{"formula": "ordered Nb0.5Ta0.5W", "sg": "Immm, no. 71", "xc": "r2SCAN", "calculated energy gap [eV]": 0.00}
{"formula": "ZrIn6", "sg": "Fm-3m", "case": "Ag substituting for In, 1 in 24", "xc": "r2SCAN", "energy of substitution [eV]": -0.31}
{"formula": "Ba3CaSe4", "sg": "Cmmm", "xc": "PBEsol", "volume per atom [Å^3/atom]": 32.7}
{"formula": "SrZnGa", "sg": "P63/mmc", "case": "(11-20) surface, 9.1 Å film", "xc": "mBEEF", "remark": "doubtful", "DOS near E_F (about ±0.2 eV) [states/eV per atom]": 0.912}
{"formula": "BaHOBr (010) surface", "sg": "Pnma, no. 62", "case": "t_film = 4.3 Å", "xc": "PBEsol", "electron affinity [eV]": 2.07}
{"formula": "ZrTaSn2Se8", "sg": "P2/m, no. 10", "case": "2D sheet, N = 2 layers", "xc": "rVV10", "remark": "doubtful: the cells may differ in a second way, such as a distortion that only some of them made, so their differences needn't come from the stated change", "E_vac − E_F [eV]": 5.67}
{"formula": "BaZn2GeSi", "sg": "I4mm, no. 107", "case": "Sr substitutional on Ba, 1-in-5 replacement", "xc": "r2SCAN+D3(BJ)", "energy of substitution [eV]": 0.07}
{"formula": "CdIn2SnAs4", "sg": "I-42m, no. 121", "xc": "PBEsol+D3(BJ)", "heat of formation [eV atom⁻¹]": -0.08}
{"formula": "Ca2MgCo2", "sg": "C2/m, no. 12", "xc": "HSE06", "DOS near E_F (about ±0.4 eV) [states/eV per atom]": 0.492, "spin polarization ratio near the Fermi energy [%]": -19.88, "maximum local spin moment [μB]": 1.968}
{"formula": "TaNbWRu", "sg": "F-43m, no. 216", "xc": "r2SCAN", "volume per atom [Å^3/atom]": 16.3}
{"formula": "Mn2Fe5Co", "sg": "I4/mmm, no. 139", "case": "Au substitutional on Co, 1-in-4 replacement", "xc": "r2SCAN", "DOS near E_F (about ±0.4 eV) [states/eV per atom]": 0.751, "spin polarization ratio near the Fermi energy [%]": -50.93, "total spin magnetic moment of the cell [μB]": 86.72, "maximum local spin moment [μB]": 3.500}
{"formula": "YAgS2", "sg": "P3m1", "case": "(11-20) surface, 6.0 Å film", "xc": "HISS", "electron affinity [eV]": 2.42}
{"formula": "YPdNiIn", "sg": "F-43m", "case": "(110) surface, 9.3 Å film", "xc": "N12", "E_vac − E_F [eV]": 3.04}
{"formula": "CoPd2Ni", "sg": "P-6m2", "xc": "PBEsol", "DOS near E_F (about ±0.4 eV) [states/eV per atom]": 1.302, "spin polarization ratio near the Fermi energy [%]": -69.68, "maximum local spin moment [μB]": 2.000}
{"formula": "ordered Zr0.5Ti0.5FeIrAl", "sg": "P-4m2, no. 115", "case": "Zn substitutional on Fe, 1-in-8 replacement", "xc": "PBEsol", "energy of substitution [eV]": 0.62}
{"formula": "Ti4C3Ge", "sg": "P6_3/mmc, no. 194", "xc": "HSE06", "elastic stiffness coefficient c33 [GPa]": 394.3, "elastic stiffness coefficient c44 [GPa]": 162.7, "ν_VRH": 0.194}
{"formula": "Li8Pb3 (110) surface", "sg": "C2/m, no. 12", "case": "t_film = 4.0 Å", "xc": "r2SCAN+rVV10+SOC", "E_surf [J m⁻²]": 0.66}
{"formula": "Zn2GeTe4", "sg": "I-42m, no. 121", "case": "neutral missing Te atom, calculated in a cell of 35 atoms", "xc": "r2SCAN50", "calculated widest band gap in the vicinity of the Fermi level [eV]": 3.390, "calculated occupied-unoccupied gap [eV]": 3.390}
{"formula": "MgZrSb", "case": "(001) film, about 7 Å thick (on the ordered crystal's own axes), with Lu for the outermost Mg", "xc": "HSE06", "E_vac − E_F [eV]": 2.79}
{"formula": "Cu8Sb", "case": "slab model of the (110) surface, ca. 11 Å thick, outermost copper exchanged for silver", "xc": "PBEsol", "calculated energy gap [eV]": 0.00}
{"formula": "ordered In0.2Al0.8P0.2Sb0.8 (100) surface", "sg": "I-4, no. 82", "case": "t_film = 19.2 Å", "xc": "MGGAC", "calculated lowest direct band-gap energy E_dir [eV]": 1.174}
{"formula": "ordered Au4AgIn0.5Ga0.5", "sg": "C2/m, no. 12", "xc": "HISS", "remark": "doubtful: it includes the strain energy of another functional's geometry", "ΔH_mix relative to Au4AgGa (Cmmm) and Au4AgIn (Cmmm) [meV per atom]": 2.156}
{"formula": "SnGe4C", "sg": "I-4m2, no. 119", "xc": "WC", "DOS near E_F (about ±0.4 eV) [states/eV per atom]": 0.212}
{"formula": "Ta12MoW5", "sg": "P-1, no. 2", "case": "dopants close together", "xc": "r2SCAN", "closest separation of the Mo atom pair [Å]": 2.775}